Calculated properties

amorphous In-Zn oxide (In:Zn = 1:3), O atom (bonded to 1 In and 4 Zn; 2.77 Å from the defect) at an O vacancy holding one H (charge -1; as H on metal; the missing O was bonded to 1 In and 3 Zn; nearest metals Zn at 1.9 Å, Zn at 2.0 Å, Zn at 2.1 Å, In at 2.2 Å and Zn at 3.1 Å)
functional: r²SCAN
remark: such values missed their lab check; a learned potential made the glass; it may ionize in a larger cell; metals trap two of the electrons, and in HSE06 such forms are almost never as stable as charge +1
oxygen-17 quadrupolar coupling C_Q: -1.68 MHz
η (EFG): 0.78

a-In–Ga–Zn–O with cation ratio In:Ga:Zn = 2:1:1, Ga atom (neighbours O at 1.80, 1.83, 1.86 and 1.87 Å; nearest metal Zn at 3.13 Å; 2.27 Å from the defect) at interstitial H (charge +1; as a hydroxyl; nearest metals Ga at 2.3 Å, In at 2.6 Å, In at 2.8 Å, Ga at 3.1 Å and In at 3.2 Å)
functional: HSE06 on r2SCAN geometries
remark: such values missed their lab check; a learned potential made the glass; includes a lasting rearrangement of the glass
⁷¹Ga quadrupole coupling C_Q (eQV_zz/h): 15.6 MHz
η (EFG): 0.05

a-In–Ga–Zn–O with cation ratio In:Ga:Zn = 2:2:1, O atom (neighbours Ga at 1.97 Å (which has 5 O), In at 2.17 Å (5 O), In at 2.32 Å (5 O), In at 2.33 Å (5 O)), melt-quench model no. 6, without defects, 1 eV smearing, energy calibration from the experimental ZnO peak position
functional: LAK with a full core hole on r2SCAN geometries
remark: not checked against measurements; a learned potential made the glass
absolute height of the 1st of 3 peaks in the oxygen K-edge absorption spectrum: 1.07 Mb
X-ray absorption cross-section σ at the 2nd of 3 O K-edge peaks: 0.76 Mb
maximum cross-section of the 3rd of 3 peaks in the O K-edge absorption spectrum: 0.76 Mb

4H-silicon carbide, Si-on-C antisite defect paired with a F substitutional on C, 4H polytype, charge 0, spin 1/2, on the quasi-cubic site of C and the quasi-cubic site of C, about C1 symmetry, nucleus: C with 4 Si at 1.86 to 1.91 Å, 4.98 Å from the atom with the most spin
functional: PBEsol on HSE06 geometries
¹³C Fermi contact term a: 29.4 MHz
¹³C anisotropic hyperfine parameter b (A∥ = a + 2b): 4.86 MHz
spin density integrated over the atom's Voronoi cell: 0.045 electrons

indium gallium oxide (amorphous, 1 In per 1 Ga), In atom (bonded to 6 O; 3.88 Å from the defect) at an O vacancy (charge +2; the missing O was bonded to 1 In and 2 Ga; nearest metals Ga at 2.2 Å, Ga at 2.3 Å, In at 2.5 Å, Ga at 2.8 Å and Ga at 3.6 Å)
functional: LAK on r2SCAN geometries
remark: such values missed their lab check, which had only other elements; a learned potential made the glass
¹¹⁵In quadrupolar coupling constant C_Q: 181 MHz

amorphous In-Ga-Zn oxide (In:Ga:Zn = 3:2:1), Ga atom (neighbours O at 1.88, 1.94, 1.99, 2.14 and 2.19 Å; H at 1.73 Å; nearest metal In at 2.89 Å; 1.73 Å from the defect) at interstitial H (charge -1; as H on metal; nearest metals Ga at 1.7 Å, Ga at 1.9 Å, Ga at 2.8 Å, Ga at 2.9 Å and In at 3.3 Å)
functional: r2SCAN ΔSCF
remark: not checked against measurements; a learned potential made the glass; usually not the lowest form at this charge; without the cell's charged background, about 0.2 eV higher per unit of positive charge
Ga 2p XPS binding energy shift vs. the mean over Ga atoms in the defect-free film: -0.33 eV

manganese cluster (n = 4) on a bare InP(110) substrate, lowest-energy isomer identified, without surface reaction
functional: rev-vdW-DF2
remark: the same calculation in r2SCAN+rVV10 missed its lab check; an atom lies within the surface; rests on an intact structure that is metastable against reacting with the surface; its magnetic state differs between methods
cluster binding energy per atom with respect to atoms in vacuum (> 0 if bound): 3.00 eV

amorphous In-Ga oxide (In:Ga = 1:2), O atom (bonded to 2 In and 1 Ga; 3.46 Å from the defect) at interstitial H (charge +1; as a hydroxyl; nearest metals Ga at 2.3 Å, Ga at 2.7 Å, In at 2.7 Å, Ga at 2.8 Å and Ga at 2.9 Å)
functional: r²SCAN
remark: not checked against measurements; a learned potential made the glass; includes a lasting rearrangement of the glass; without the cell's charged background, about 0.2 eV higher per unit of positive charge; with the core hole its sign may differ
initial-state ΔBE(O 1s) vs. the O mean in the defect-free film: 0.19 eV
O 1s binding energy shift in the initial-state approximation, relative to the same atom without the defect: -0.09 eV

the aqueous cleavage of the Si-C bond of SiF3-C2H5 (a cluster model of a low-k film, as made or after a plasma) by HF2⁻, 3 further explicit waters, etchant at 1 mol/L, associative path
functional: DLPNO-CCSD(T)/CBS//B3LYP-D4 plus ωB97M-V/SMD solvation
remark: this method missed its lab check; the change with temperature is unreliable
log10 of the per-bond transition state theory rate in s⁻¹ at 80 °C in 1 M etchant: -7.1

H₃O⁺-mediated Hf–O bond hydrolysis in HfF₃–OHf(OH)₃ (HfO₂ cluster model) in aqueous solution, microsolvated by 3 additional H2O, c(etchant) = 1 mol/L, bond hydrolysis
functional: PBE0-D3(BJ)/SMD//B3LYP-D4
remark: this method missed its lab check; includes the metal's uptake of water; the metal may hold too few waters; forms with a further bridge, which can be much lower, were left out
free energy of the pre-reaction complex with respect to the isolated reactants at 25 °C: -121.8 kJ/mol
Gibbs energy of activation Δ‡G from separated reactants (hafnium–oxygen bond cleavage, T = 25 °C): -57.0 kJ/mol
ΔG of the product complex vs. separated reactants (25 °C): -88.1 kJ/mol

HCOOH* dissociation to COOH* + H* on C₂H₅/Ru(0001) with 4.9 C₂H₅ species/nm², 1.02 nm² surface supercell
functional: harmonic transition-state theory on r2SCAN+rVV10//rev-vdW-DF2
remark: the same calculation in rev-vdW-DF2 missed its lab check on clean surfaces' barriers; the layer has a lower arrangement that the search missed; the search may have missed a lower arrangement of the layer; the barrier may be far too high, as the top wasn't joined to the reactant; any barrier to entering the layer is left out; no saddle, as the path falls straight to the products
log10(sr) at 300 °C, with sr the reactive sticking coefficient without blocking by the layer: 0.0

ferroelectric orthorhombic hafnium oxide, Sc substitutional on Hf paired with a C substitutional on O, lowest-energy structure taken separately for each charge
functional: HSE
remark: not checked against measurements
(+2/-1) thermodynamic transition level above the valence band edge: 3.33 eV
pressure coefficient of ε(+2/-1) − EV: 4 meV/GPa
pressure coefficient of EC − ε(+2/-1): 4 meV/GPa